Crystal & Symmetry & Case & Theory & Result & lab value \\
\hline
K3Na2Cl5 & Immm & +0.5% uniaxial strain along [010] & DFT-PBEsol & lattice constant a 4.164 Å; lattice constant b 6.083 Å; lattice constant c 21.25 Å; density 2.102 g/cm³; mean distance to the nearest neighbour 2.902 Å; shortest distance from Cl to its first shell of neighbours 2.778 Å & - \\
Cd$_3$HgZn$_2$Te$_6$ & No. 156 & - & DFT-PBE & lattice constant a 4.555 Å; lattice constant c 22.57 Å; density 5.872 g/cm³; mean distance to the nearest neighbour 2.768 Å; shortest distance from Te to its first shell of neighbours 2.679 Å; longest distance from Te to its first shell of neighbours 2.861 Å & - \\
WMo$_7$N$_8$ & No. 187 & biaxially strained by +1.6% in the (0001) plane & DFT-PBE & lattice constant a 2.905 Å; lattice constant c 22.63 Å; density 9.714 g/cm³; mean distance to the nearest neighbour 2.173 Å; shortest distance from W to its first shell of neighbours 2.150 Å; longest distance from W to its first shell of neighbours 2.150 Å & - \\
La$_2$YAl$_3$O$_9$ & No. 65 & - & DFT-PBE & lattice constant a 5.347 Å; lattice constant b 16.03 Å; lattice constant c 3.778 Å; density 6.069 g/cm³; mean distance to the nearest neighbour 2.037 Å; shortest distance from La to its first shell of neighbours 2.648 Å & - \\
GdCo2Ga9 & P6/mmm & - & PBE+U & lattice constant a 7.952 Å; lattice constant c 3.759 Å & - \\
rutile-type NiF$_2$ & - & biaxially strained by -0.8% in the (001) plane & DFT-r2SCAN & lattice constant a 4.607 Å; lattice constant c 3.084 Å; density 4.905 g/cm³; mean distance to the nearest neighbour 1.976 Å; shortest distance from Ni to its first shell of neighbours 1.976 Å; longest distance from Ni to its first shell of neighbours 2.005 Å & unstrained NiF2 (rutile, P42/mnm): a = 4.65, c = 3.08 Å; unstrained NiF2 (tetragonal, P42/mnm): density 4.7 g/cm³ \\
Mo$_3$WTe$_8$ & - & 2D slab & DFT-PBE & lattice constant a 6.936 Å; lattice constant b 12.69 Å; mean distance to the nearest neighbour 2.744 Å; height between the outermost atoms 4.148 Å & - \\
In$_6$PAs$_4$Sb & No. 146 & -0.5% strain applied along the [1$\bar{1}$00] axis & DFT-PBE & lattice constant a 7.577 Å; lattice constant c 21.65 Å; density 5.263 g/cm³; mean distance to the nearest neighbour 2.655 Å; shortest distance from As to its first shell of neighbours 2.674 Å; longest distance from As to its first shell of neighbours 2.702 Å & - \\
In$_3$GaTe$_2$Se$_2$ & No. 156 & - & PBE+D3(BJ) & lattice constant a 4.119 Å; lattice constant c 16.92 Å; density 5.526 g/cm³; mean distance to the nearest neighbour 2.709 Å; shortest distance from Se to its first shell of neighbours 2.588 Å; longest distance from Se to its first shell of neighbours 2.680 Å & - \\
K$_3$ClI$_2$ & No. 164 & biaxially strained by +1.2% in the (11$\bar{2}$0) plane & DFT-r2SCAN & lattice constant a 4.849 Å; lattice constant c 12.00 Å; density 2.794 g/cm³; mean distance to the nearest neighbour 3.375 Å; shortest distance from K to its first shell of neighbours 3.241 Å; longest distance from K to its first shell of neighbours 3.539 Å & - \\
Sr2CuCoO6 & P4/mmm & - & DFT-PBEsol & lattice constant a 3.812 Å; lattice constant c 7.596 Å; density 5.923 g/cm³; mean distance to the nearest neighbour 2.032 Å; shortest distance from Cu to its first shell of neighbours 1.906 Å; longest distance from Cu to its first shell of neighbours 1.976 Å & - \\
GePbCSn & No. 156 & biaxially strained by +1.5% in the (0001) plane & DFT-PBEsol & lattice constant a 4.046 Å; lattice constant c 6.686 Å; density 7.191 g/cm³; mean distance to the nearest neighbour 2.349 Å; shortest distance from Ge to its first shell of neighbours 2.581 Å; longest distance from Ge to its first shell of neighbours 2.735 Å & - \\
W$_3$MoSe$_8$ & No. 25 & biaxially strained by +1.5% in the (010) plane & PBE+D3(BJ) & lattice constant a 3.330 Å; lattice constant b 12.70 Å; lattice constant c 5.767 Å; density 8.710 g/cm³; mean distance to the nearest neighbour 2.543 Å; shortest distance from Mo to its first shell of neighbours 2.540 Å & - \\
MgMnTe$_2$ & No. 115 & -1.2% strain applied along the [001] axis & DFT-PBE & lattice constant a 4.541 Å; lattice constant c 6.318 Å; density 4.263 g/cm³; mean distance to the nearest neighbour 2.745 Å; shortest distance from Te to its first shell of neighbours 2.723 Å; longest distance from Te to its first shell of neighbours 2.810 Å & - \\
In$_4$Ga$_3$P$_6$As & No. 160 & - & DFT-PBEsol & lattice constant a 4.041 Å; lattice constant c 69.71 Å; density 4.696 g/cm³; mean distance to the nearest neighbour 2.447 Å & - \\
PbSrTa2O6 & P4/mmm & +1.5% biaxial strain in the (110) plane & DFT-r2SCAN & lattice constant a 4.034 Å; lattice constant c 8.230 Å; density 9.337 g/cm³; mean distance to the nearest neighbour 2.184 Å; shortest distance from O to its first shell of neighbours 2.018 Å; longest distance from O to its first shell of neighbours 2.083 Å & - \\